## amorphous SiO2 after drying, with exposed, strained Si and a free OH coverage of 1.4 per nm², reaction O-H* + RuCp2 → O-Ru(C5H5)* + CpH (RuCp2 = bis(cyclopentadienyl)ruthenium), 1.45 nm² cell
optB88-vdW//r²SCAN+rVV10 results
remark: not checked against measurements; one patch of a glass that a learned potential made; the slab has a lower form
reaction energy (from the separated reactants to the adsorbed products): 0.09 eV
reaction energy (from the separated reactants to the separated products): 1.65 eV
desorption energy of the gaseous product: 1.56 eV

## clean Cu(111), reaction [C5H4N]* + HfCp2Me2 → Me* + [C5H4N]Hf(C5H5)2Me* (HfCp2Me2 = bis(cyclopentadienyl)dimethylhafnium) at a full inhibitor layer of pyridine (bound by pyridine → C5H4N* + ½ H2; 4.7 per nm²), less one molecule per cell,, 1.48 nm² cell
rev-vdW-DF2//r²SCAN+rVV10 results
remark: not checked against measurements
reaction energy (from the separated reactants to the adsorbed products): 1.21 eV

## pristine amorphous HfO2, reaction Ru(tmm)(CO)3 → RuC7H6O3* (in which its C bonds to the surface's O; Ru(tmm)(CO)3 = tricarbonyl(trimethylenemethane)ruthenium), 1.19 nm² cell, gas at 10 Pa
transition-state theory on optB88-vdW//r²SCAN+rVV10 results
remark: r2SCAN+rVV10 missed its lab check on sticking probabilities; one patch of a glass that a learned potential made; the adsorbed molecule has a nearly broken bond; the product can fall back, so it assumes a further step that takes 1 s
log10 of the net rate per site in s⁻¹, ignoring competing reactions (150 °C): -1.6
log10 of the net rate per site in s⁻¹, ignoring competing reactions (250 °C): -4.2
log10 of the net rate per site in s⁻¹, ignoring competing reactions (350 °C): -6.0
log10 of the net rate per site in s⁻¹, ignoring competing reactions (450 °C): -7.3

## tungsten (110) surface with an ordered (2×1) oxygen adlayer in three-fold hollows at half-monolayer coverage, reaction Hf(NMe2)4 → Hf(NMe2)3* + NMe2* (Hf(NMe2)4 = tetrakis(dimethylamido)hafnium) at a full inhibitor layer of butanethiol (bound by BuSH → C4H9S* + ½ H2; 5.3 per nm²), 1.70 nm² cell, gas at 10 Pa
transition-state theory on optB88-vdW//r²SCAN+rVV10 results
remark: not checked against measurements; from a constrained structure, not a true saddle; the final products' energy is unknown; with estimated vibrations
log10 of the net rate per site in s⁻¹, ignoring competing reactions (150 °C): -73.2
log10 of the net rate per site in s⁻¹, ignoring competing reactions (250 °C): -60.6
log10 of the net rate per site in s⁻¹, ignoring competing reactions (350 °C): -52.0

## clean Ru(0001), reaction Ru(acac)3 → Ru(acac)2* + acac* (Ru(acac)3 = tris(acetylacetonato)ruthenium), 1.57 nm² cell, gas at 10 Pa
transition-state theory on optB88-vdW//r²SCAN+rVV10 results
remark: r2SCAN+rVV10 missed its lab check on sticking probabilities; a higher saddle may lie on the way; crowded by its periodic images; the adsorbed molecule has a nearly broken bond; the product can fall back, so it assumes a further step that takes 1 s
log10 of the net rate per site in s⁻¹, ignoring competing reactions (150 °C): -0.9
log10 of the net rate per site in s⁻¹, ignoring competing reactions (250 °C): -0.6
log10 of the net rate per site in s⁻¹, ignoring competing reactions (350 °C): -0.4
log10 of the net rate per site in s⁻¹, ignoring competing reactions (450 °C): -0.2

## hydrogen-terminated 4H-SiC(0001) surface with one H bonded to each topmost Si, RuO4 adsorbed, 0.98 nm² cell, gas at 10 Pa
transition-state theory on optB88-vdW//r²SCAN+rVV10 results
remark: not checked against measurements; on the hexagonally stacked one of this polytype's two terraces
log10 of the equilibrium fractional coverage by the intact molecule, ignoring reactions (250 °C): -8.4

## clean TiN(100), reaction Mo(cht)(CO)3 → Mo(cht)(CO)2* + CO* (Mo(cht)(CO)3 = tricarbonyl(cycloheptatriene)molybdenum) at a full inhibitor layer of aniline (bound by aniline → C6H6N* + ½ H2; 4.5 per nm²), 1.78 nm² cell, gas at 10 Pa
transition-state theory on optB88-vdW//r²SCAN+rVV10 results
remark: not checked against measurements; from a constrained structure, not a true saddle; the final products' energy is unknown; the inhibitors move aside, over an unknown barrier; with estimated vibrations
log10 of the net rate per site in s⁻¹, ignoring competing reactions (150 °C): -53.0
log10 of the net rate per site in s⁻¹, ignoring competing reactions (250 °C): -43.5
log10 of the net rate per site in s⁻¹, ignoring competing reactions (350 °C): -37.0

## molybdenum (110) surface with an ordered (2×1) oxygen adlayer in three-fold hollows at half-monolayer coverage, reaction Ru(EtCp)2 → C14H17Ru* + H* (by C-H scission, on the surface's metal atoms; Ru(EtCp)2 = bis(ethylcyclopentadienyl)ruthenium) at a full inhibitor layer of butanethiol (bound by BuSH → C4H9S* + ½ H2; 5.0 per nm²), less one molecule per cell,, 1.82 nm² cell, gas at 10 Pa
transition-state theory on r²SCAN+rVV10 results
remark: not checked against measurements; an unconfirmed saddle; assumes that the H is carried off; the reference layer relaxed to a lower form; with estimated vibrations
log10 of the net rate per site in s⁻¹, ignoring competing reactions (150 °C): -19.2
log10 of the net rate per site in s⁻¹, ignoring competing reactions (250 °C): -15.7
log10 of the net rate per site in s⁻¹, ignoring competing reactions (350 °C): -13.3

## Ge(100) (2×1) reconstructed surface with every dimer atom capped by one H, reaction Ge-H* + MoOCl4 → Ge-Cl* + MoHOCl3, 1.28 nm² cell, gas at 10 Pa
transition-state theory on HSE06-D3(BJ)//r²SCAN+rVV10 results
remark: not checked against measurements
log10 of the rate constant of desorption of the gaseous product in s⁻¹ (250 °C): 13.0

## β-Si3N4(0001) with 6.0 Cl and 6.0 NH per nm², tricarbonyl(trimethylenemethane)ruthenium adsorbed, 1.50 nm² cell
optB88-vdW//r²SCAN+rVV10 results
remark: not checked against measurements
molecular adsorption energy (negative if bound): -0.48 eV

## wurtzite CoO(0001) with 5.7 bridging OH per nm² (a model of cobalt's native oxide), reaction O-H* + Hf(NMe2)4 → O-Hf(NMe2)3* + HNMe2 (Hf(NMe2)4 = tetrakis(dimethylamido)hafnium) at a full inhibitor layer of butylphosphonic acid (bound by BuPO3H2 → PC4H10O3* + H*; 2.8 per nm²), less one molecule per cell,, 1.40 nm² cell
r²SCAN+rVV10 results
remark: not checked against measurements; from a constrained structure, not a true saddle; the true top may be higher
transition-state energy (relative to the separated reactants): -0.84 eV

## clean C54-TiSi2(001) surface, reaction [C2H5O]* + MoCl5 → Cl* + [C2H5O]MoCl4 at a full inhibitor layer of ethanol (bound by EtOH → C2H5O* + H*; 5.1 per nm²), 1.57 nm² cell, gas at 10 Pa
transition-state theory on rev-vdW-DF2//r²SCAN+rVV10 results
remark: not checked against measurements; an unconfirmed saddle; the slab has a lower form; with estimated vibrations
log10 of the reverse rate constant in s⁻¹ (400 °C): 5.9
log10 of the reaction probability per collision (400 °C): -4.0

## clean Pt(111), reaction [C4H7O]* + MoO2Cl2 → Cl* + [C4H7O]MoO2Cl* at a full inhibitor layer of butanal (bound by butanal → C4H7O* + ½ H2; 5.4 per nm²), less one molecule per cell,, 1.67 nm² cell
r²SCAN+rVV10 results
remark: not checked against measurements; the reference layer relaxed to a lower form
reaction energy (from the separated reactants to the adsorbed products): -0.37 eV

## amorphous Al2O3 with 7.2 OH per nm², carrying the product of O-H* + Mo(PhEt)2 → O-Mo(PhEt)(PhEt·H)*, reaction Mo(PhEt)(PhEt·H)* + H2 → Mo(PhEt·H)(H2)* + PhEt, 2.22 nm² cell
HSE06-D3(BJ)//r²SCAN+rVV10 results
remark: not checked against measurements; one patch of a glass that a learned potential made; the slab has a lower form
reaction energy (from the separated reactants to the separated products): 2.09 eV

## Si(100)-(2×1), with one NH2 and one H on each dimer, and every NH2 on the same side of the row, reaction Ru(tmm)(CO)3 → Ru(tmm)(CO)2* + CO (Ru(tmm)(CO)3 = tricarbonyl(trimethylenemethane)ruthenium) at a full inhibitor layer of butanethiol (bound by BuSH + NH2* → C4H9S* + NH3; 3.4 per nm²), 1.18 nm² cell, gas at 10 Pa
transition-state theory on r²SCAN+rVV10 results
remark: not checked against measurements; a higher saddle may lie on the way; with estimated vibrations
log10 of the net rate per site in s⁻¹, ignoring competing reactions (150 °C): -24.6
log10 of the net rate per site in s⁻¹, ignoring competing reactions (250 °C): -19.9
log10 of the net rate per site in s⁻¹, ignoring competing reactions (350 °C): -16.7

## NH2/OH/NH-terminated amorphous Si2N2O (1.7, 3.4 and 3.4 groups/nm², respectively), reaction O-H* + RuCp2 → O-Ru(C5H5)* + CpH (RuCp2 = bis(cyclopentadienyl)ruthenium), 1.18 nm² cell, gas at 10 Pa
transition-state theory on optB88-vdW//r²SCAN+rVV10 results
remark: r2SCAN+rVV10 missed its lab check on sticking probabilities; its edge-sharing tetrahedra may be unusually reactive; one patch of a glass that a learned potential made; the product can fall back, so it assumes a further step that takes 1 s; the slab has a lower form
log10 of the net rate per site in s⁻¹, ignoring competing reactions (150 °C): -18.1
log10 of the net rate per site in s⁻¹, ignoring competing reactions (250 °C): -13.7
log10 of the net rate per site in s⁻¹, ignoring competing reactions (350 °C): -10.8
log10 of the net rate per site in s⁻¹, ignoring competing reactions (450 °C): -8.9

## Si0.5Ge0.5(100)-(2×1):H (1 H per dimer atom), reaction MoO2Cl2 → MoO2Cl2* (in which the surface's Ge-Si bond parts), 1.22 nm² cell
rev-vdW-DF2//r²SCAN+rVV10 results
remark: r2SCAN+rVV10 missed its lab check on barriers; a spin crossing wasn't calculated; one random arrangement of the alloy
activation barrier (from the adsorbed state): 0.88 eV
transition-state energy (relative to the separated reactants): 0.50 eV